DFT results

compound  space group  system  theory  remark  result
wurtzite GaN  P63mc  Mg on Ga's site next to Mn on Ga's site, charge -1, spin 2, about Cs symmetry, nucleus: Mg with 4 N at 2.03 to 2.09 Å, part of the defect, 3.13 Å from the atom with the most spin  DD-PBE0 on HSE06 geometries  the sign means little, as η is near 1  e²qQ/h for ²⁵Mg -3.11 MHz
interstitial B at the coincidence interface of Al-terminated θ-CuAl2(001) with Ti(0001)  -  areal solute density 1/1.08 nm⁻², commensurate 3:15 surface cells, θ = 15°, ε(Ti) = 0.1%, -3.6%  DFT-PBEsol  the same calculation in r2SCAN missed its lab check; an idealized interface, with no sites tried inside the Ti; the partner has distorted; may depend strongly on the coverage; the interface was relaxed in a higher electronic state; a lower, rearranged form isn't counted; the conductor would break within itself first; the fracture surfaces are metastable  Rice-Wang change in work of separation per solute atom, solute on the CuAl2 fracture surface (negative if embrittling) 2.41 eV
protolytic elimination of HF from WH2(O)F2 + H2 to form WH3(O)F in the gas phase  -  -  transition-state theory with Eckart tunneling on ωB97M-V//ωB97X-D3(BJ) (ωB97X-V for some structures)  this method missed its lab check on rates  log10 k_HPL at 100 °C (k in cm³/molecule/s) -28.0; log10 k_HPL at 200 °C (k in cm³/molecule/s) -24.6; log10 k_HPL at 300 °C (k in cm³/molecule/s) -22.5; log10 k_HPL at 400 °C (k in cm³/molecule/s) -20.9
2H-MoSe2  -  Sr_Mo defect, Δμi = 0 for all elements, relative to the elemental phases  rev-vdW-DF2 with HSE06 band edges  not converged with the cell's size; not checked against measurements  energy of defect formation with the Fermi level at the gap centre 2.54 eV; preferred defect charge q with the electron chemical potential at mid-gap -1 e
amorphous In-Ga-Zn-O (In:Ga:Zn = 4:1:1)  -  Ga atom (with a share of the trapped electrons; neighbours O at 1.82, 1.84 and 1.95 Å; nearest metal In at 2.60 Å; 1.47 Å from the defect) at an O vacancy with one H 3.2 Å away (charge -1; as H on metal; the missing O was bonded to 2 In, 1 Ga and 1 Zn; the metals nearest to the vacant site are Ga at 1.5 Å, In at 1.9 Å, In at 2.1 Å, Ga at 3.7 Å and In at 3.8 Å)  LAK ΔSCF on r²SCAN geometries  not checked against measurements; a learned potential made the glass; it may ionize in a larger cell; metals trap two of the electrons, and in HSE06 such forms are almost never as stable as charge +1; includes a lasting rearrangement of the glass; without the cell's charged background, about 0.2 eV higher per unit of positive charge  Ga 2p core-level shift (CLS) from the mean Ga binding energy in the pristine film -0.53 eV
a parallel bilayer of CdI2-type PbCl2 in AbC BcA stacking  -  sites lettered from the bottom, anions in capitals  optB86b-vdW  not checked against measurements  valence band edge referenced to the upper vacuum level -7.442 eV; CBM vs. vacuum (top surface) -4.382 eV
interstitial O near the a-HfO2/a-InGaZn4O7 interface  -  in a-InGaZn4O7, 5.1 Å from interface 2, bonded to 2 Ga + 2 Zn for q = 0 and 2 Ga + 2 Zn for q = -2  TASK  one site in one model; the glass itself may hold the carrier; the defect moves or rebonds away from this site; the same calculation in HSE06 missed its lab check  0/-2 CTL referenced to the VBM of amorphous InGaZn4O7 0.66 eV
shorted FeCAP made of (001)-oriented Pca21 Hf0.5Zr0.5O2 and (0001)-oriented, titanium-terminated TiB2 electrodes  -  8 cation planes thick, ordered alloy, AlB2-type TiB2 strained to fit the film, abrupt single-domain model, polarization counted from cubic fluorite, polarized from bottom to top, with one O moved from the film's outermost layer into the electrode at the bottom interface, one per 79 Å², neutral cell  LDA on r²SCAN+rVV10 geometries  the same calculation in r2SCAN+rVV10 missed its lab check; includes a change in the film far from the defect  ΔE for O transfer (film → electrode) 7.09 eV
V_O near the interfaces of a ZrO2/SiO2 bilayer on Si(001)  -  second SiO2/ZrO2 interface (3), 1.7 Å into the amorphous SiO2, at a site bonded to 2 Si  DFT-r2SCAN  one site in one model; includes a wider rearrangement of the stack; not converged with the cell's size; the same calculation in HSE06 missed its lab check  effective U for charge state +1 -1.92 eV
zircon (ZrSiO4)  -  V_O defect, total spin moment of 0 μB in the 0 charge state and 1 μB in the -1 charge state  DFT-r2SCAN  this method missed its lab check  acceptor ionization energy (-1/0) 5.04 eV; transition level ε(-1/0) measured down from the CBM 0.20 eV
a Si dangling bond (backed by three Si) with added F near the interface of SiO2 on Si0.75Ge0.25(001) strained to Si  -  0.8 Å into the Si0.75Ge0.25 from interface 2  DFT-r2SCAN  one site in one model; shallow levels aren't counted; a lower structure may be missing  defect charge q stable over the whole Si0.75Ge0.25 bandgap 0.00 e
β-Ga2O3  C2/m  P_O defect, O site with 3 Ga ligands, mean bond length 1.91 Å, net spin moment 0 μB when the charge is +1 and 1 μB when it is 0, metastable geometry at charge +1  DFT-r2SCAN  a lower electronic state was found; one charge is never the lowest (negative U); the host also self-traps holes; such energies were too low in their lab check  vertical luminescence energy for valence-band hole capture, initial defect charge 0 0.18 eV